Simulation summary

Q: What does PET-MAD-S 1.6 (machine-learned potential) give for tetragonal Th2Ag (I4/mcm)?
A: The elastic stiffness c44 is 22.81 GPa, the ν_H is 0.346, the longitudinal sound velocity v_l (polycrystalline) is 3.042 km/s, the S-wave velocity of the polycrystalline material is 1.476 km/s and the elastic-constant Debye temperature T_D is 162.8 K.

Task: estimate the MACE-MPA-0 (machine-learned potential) result for tetragonal BaSrZrPbO6 (P42/mmc).
Answer: elastic stiffness c44 58.96 GPa, Γ-point frequency of the computational cell's topmost phonon branch 726.9 1/cm, ν_H 0.273, longitudinal sound velocity v_l (polycrystalline) 5.764 km/s, S-wave velocity of the polycrystalline material 3.220 km/s and elastic-constant Debye temperature T_D 427.2 K

Task: estimate the AM05 result for monoclinic In2AlGaP3As (Cm) (remark: doubtful: it includes the strain energy of another functional's geometry).
Answer: ΔH_f -0.3 eV/atom

Q: What does r²SCAN give for monoclinic Pd4Ni2SnGe2 (Pm)?
A: The average distance between Ge and its 9 nearest neighbours is 2.517 Å and the average distance between Sn and its 9 nearest neighbours is 2.704 Å.

Q: What does LDA+U give for a two-dimensional (2D) nanosheet of monoclinic Sn3V2O8 (C2) (2 layers)?
A: The E_vac − E_CBM is 3.6 eV.

Q: What does r²SCAN give for sulfur-site phosphorus in galena (PbS) (Fm-3m) (1 in 16)?
A: The substitutional energy is 2.0 eV.

Task: estimate the GGA-PBE result for a (010)-oriented film of NbMo (about 9 Å thick ({110} on the underlying cubic axes)).
Answer: work function 4.5 eV

Q: What does PET-OMAD-S+D3(BJ) (machine-learned potential) give for a two-dimensional (2D) nanosheet of trigonal ZrAsBr (P3m1) (1 layer)?
A: The cleavage energy E_cl is 0.6 J/m².